Calculated properties

| Compound | Space group | Functional | Result |
|---|---|---|---|
| Ga$_{2}$Li$_{2}$PtZn | P-3m1 | DFT-r2SCAN | mass per unit volume 8.26 g/cm³; formation energy with respect to competing phases 78 meV/atom; atomization energy per atom 3.15 eV/atom; DOS at the Fermi level 0.26 per eV per atom |
| GaH$_{3}$I$_{3}$P | R3 | r2SCAN+D4 | mass per unit volume 3.61 g/cm³; formation energy with respect to competing phases -25 meV/atom |
| CrOBr2 | Immm | r2SCAN+rVV10 | mass per unit volume 4.70 g/cm³; atomization energy per atom 3.64 eV/atom |
| NaPb$_{2}$SbTe$_{4}$ | C2/m | r2SCAN+rVV10 | mass per unit volume 6.80 g/cm³; formation energy with respect to competing phases 3 meV/atom; atomization energy per atom 3.03 eV/atom |
| Mg2SnGeP4 | I-4 | DFT (LDA) | mass per unit volume 3.31 g/cm³ |
| BaBiIS$_{2}$ | P2$_{1}$2$_{1}$2$_{1}$ | DFT-r2SCAN | mass per unit volume 5.30 g/cm³; formation energy with respect to competing phases 55 meV/atom; atomization energy per atom 3.61 eV/atom |
| Mg3TeF4 | P-4m2 | r2SCAN+rVV10 | mass per unit volume 3.36 g/cm³; formation energy with respect to competing phases 154 meV/atom; atomization energy per atom 4.44 eV/atom |
| LaPS$_{4}$ | P2$_{1}$/c | r2SCAN+rVV10 | mass per unit volume 3.58 g/cm³; formation energy with respect to competing phases 64 meV/atom; atomization energy per atom 4.61 eV/atom |
| TiPN3 | C2/c | DFT-r2SCAN | mass per unit volume 3.83 g/cm³; formation energy with respect to competing phases -94 meV/atom; atomization energy per atom 5.58 eV/atom |
| LiMgGaAs2 | Fdd2 | r2SCAN+rVV10 | mass per unit volume 3.99 g/cm³; formation energy with respect to competing phases 79 meV/atom; atomization energy per atom 3.15 eV/atom |
| AlGeNaO$_{4}$ | I-4 | DFT-r2SCAN | mass per unit volume 3.18 g/cm³; formation energy with respect to competing phases 22 meV/atom; atomization energy per atom 5.26 eV/atom |
| PdPoSn | P2$_{1}$3 | DFT-PBEsol | mass per unit volume 9.90 g/cm³; DOS at the Fermi level 0.33 per eV per atom |